DFT results

WMoGe4 (space group Cmme, no. 67), (110) facet, 8.1 Å film | PBE | work function 4.62 eV
Ga2NAs (space group P3m1, no. 156), C substitutional on N (C(N)), 25% C | PBEsol | N(E) within ~0.4 eV of EF 0.131 states/eV per atom
IrPtRh2Ni2Al6 (space group I4mm, no. 107) | MACE-MPA-0 (machine-learned potential) | enthalpy of formation -0.89 eV/atom
In2Al3P3As2 (space group R3m, no. 160), (11-20) facet, 4.0 Å film | PBEsol | E_vac − E_VBM 5.64 eV
W3Ge2Si4 (space group C2/m, no. 12) | PET-MAD-S 1.6 (machine-learned potential) | B0 190 GPa
Al3GaAs3Sb (space group Pm) | PBEsol (remark: doubtful) | mean electronic dielectric constant ε∞ 11.70 | directionally averaged long-wavelength refractive index 3.420
LiNbO2 (space group P63/mmc, no. 194), F substitutional on O (F(O)), 1 in 16 | WC (remark: doubtful) | net spin magnetic moment per cell 0.114 μ_B | max. atomic spin moment ms 0.016 μ_B
Ta2NbGe6 (space group C222, no. 21) | PBE | cell parameter a 5.004 Å | lattice parameter b 8.666 Å | c 6.806 Å | theoretical density 10.02 g/cm³ | average nearest-neighbor distance ⟨dNN⟩ 2.683 Å | minimum nearest-neighbour distance 2.678 Å